Computed values

When Ca2(O2)F2 (P-3m1) is calculated with G0W0 from r²SCAN, the calculated G₀W₀ quasiparticle band gap is 7.14 eV.
When MoYO$_3$ (R$\bar{3}$) is calculated with r²SCAN+U, the volume per atom is 13.3 Å³/atom.
We ran r²SCAN on the AlCd$_2$AgO$_4$(112) surface (I$\bar{4}$2m) and found that its surface formation energy is 1.02 J m⁻².
When AlCdCuS$_3$ (Cm) is calculated with HSE, the calculated minimum direct energy gap is 1.93 eV and the calculated E$_{gap}$ with SO coupling is 1.93 eV.
When WNCl$_3$ (tungsten nitride trichloride) (P$\bar{1}$) is calculated with r²SCAN+D4, the net spin moment is 0.00 μB/atom.
When the GaHg$_2$CuS$_4$(102) surface (I$\bar{4}$) is calculated with r²SCAN+rVV10, the EA (semi-local DFT) is 5.27 eV and the ionisation energy I at the semilocal level is 5.46 eV.
We ran r²SCAN on the Hf$_2$LiNa$_3$S$_6$(131) surface (C2/m) and found that its surface formation energy is 0.45 J m⁻².
We ran r²SCAN+rVV10 on moncheite (platinum ditelluride) and found that its energy of exfoliation is 25.7 meV Å⁻² and its exfoliation energy excluding the vdW contribution is 6.18 meV Å⁻².
We ran r²SCAN+rVV10 on WZn$_3$N$_4$ (Pmn2$_1$) and found that its energy of the next band above the CBM at the same k-point, relative to the CBM is 0.30 eV, its smallest energy separation to the next band among states near the valence band maximum is 0.43 eV, its minimum eigenvalue of the hole effective-mass tensor is 1.27 m₀, its maximum eigenvalue of the hole effective-mass tensor is 1.74 m₀, its energy separation between the VBM and the opposite-spin valence band edge is 0.00 eV and its energy separation between the highest and second-highest valence bands at the VBM k-point is 0.52 eV.
When the (11-20) surface of Ti3Se4 (P63/m) is calculated with r²SCAN, the surface formation energy is 0.55 J m⁻².
When Mg3Cd8ZnTe12 (P1) is calculated with HSEsol, the net spin moment is 0.00 μB/atom.
When the CaSb$_2$F$_{12}$(001) surface (P$\bar{1}$) is calculated with HSE06, as a correction to r²SCAN+rVV10, the HSE06 ionization potential is 12.44 eV and the electron affinity χ of the lowest-energy surface calculated with HSE06 is 4.81 eV.
We ran r²SCAN on ZnGaAlS4 (I-4) and found that its enthalpy of formation is -1.04 eV/atom.
We ran r²SCAN+rVV10 on V$_3$Si$_2$O$_8$ (Cmce) and found that its volume per atom is 9.9 Å³/atom.
We ran HSE on GaZn$_2$O$_2$N (Cmc2$_1$) and found that its calculated VBM–CBM gap is 2.61 eV.
We ran r²SCAN on MoNb$_2$Ti$_3$B$_4$ (P2/m) and found that its ρ$_{calc}$ is 6.52 g/cm3, its decomposition energy (negative if stable) is 22 meV per atom, its cohesion energy is 6.44 eV/atom and its total DOS at the Fermi energy is 0.52 per eV per atom.
We ran r²SCAN on SnCo (P6$_3$/mmc) (elements: metals) and found that its E$_{form}$ of the lowest-energy stoichiometric antisite pair is 2.34 eV.
We ran r²SCAN on the (015) surface of TaMn2B4 (Immm) and found that its E$_{vac}$ − E$_F$ is 4.48 eV.
We ran r²SCAN+U+rVV10 on Pb5Zr5O14 (P1) and found that its calculated minimum direct energy gap is 1.53 eV.
When PbCd$_7$Be$_8$Ge$_{16}$P$_{32}$ (I$\bar{4}$) is calculated with HSEsol, the volume per atom is 19.6 Å³/atom.
When the (21-31) surface of Pd3S8 (R-3) is calculated with r²SCAN, the surface formation energy is 0.39 J m⁻².
When Cu$_2$SiTeS$_2$ (Imm2) is calculated with r²SCAN, the shear elastic modulus is 35 GPa and the Young's modulus is 91 GPa.
When Pb-site Tl in Ti$_2$ZrPb$_3$O$_9$ (Pmm2) is calculated with the study of a defect (r²SCAN, against HSE06's band edges, with one trapped carrier's self-interaction removed), the mid-gap defect formation energy in the most favourable chemical-potential limit is -0.07 eV.
In experiments on MnFe2O4 (Fd-3m), the saturation moment per atom is 0.641 μB (spinel, polycrystal, 4.1 K, quenched from 1150 C). When spinel MnFe2O4 (Fd-3m) is calculated with HSE, the net spin moment is 0.71 μB/atom.
We ran r²SCAN+rVV10 on PtSbSe (P2$_1$3) and found that its ρ$_{calc}$ is 10.21 g/cm3, its decomposition energy (negative if stable) is 14 meV per atom, its cohesion energy is 4.35 eV/atom and its total DOS at the Fermi energy is 0.42 per eV per atom.
When HfNdSbO$_6$ (P312) is calculated with HSE, the static dielectric constant ε$_0$ is 15.4.
When ZnPt$_6$Ta (P4/mmm) is calculated with r²SCAN, the bulk modulus B is 259 GPa.
We ran an independent-particle absorption spectrum (r²SCAN, shifted to HSE06's gap) on ScSbTe$_3$ (R3m) (gap: HSE06, wavelength: 589, thickness: 500) and found that its calculated offset of the absorption edge above E$_g$ is 0.08 eV, its refractive index at 589 nm is 4.70 and its birefringence Δn at 589 nm is 0.234.
When a neutral O vacancy in wolframite-type MnMoO4 (P2/c) (O-rich) is calculated with r²SCAN, the defect formation energy is 4.71 eV.
When SnCaGeO$_5$ (P$\bar{1}$) is calculated with r²SCAN, the ρ$_{calc}$ is 5.06 g/cm3 and the cohesion energy is 5.23 eV/atom.
We ran r²SCAN+rVV10 on Th2Os (P-3m1) and found that its calculated VBM–CBM gap is 0.00 eV.
When the Cu$_{15}$Mg$_8$Ge$_8$MoTe$_{32}$(101) surface (I$\bar{4}$) is calculated with r²SCAN+rVV10, the surface formation energy is 0.54 J m⁻².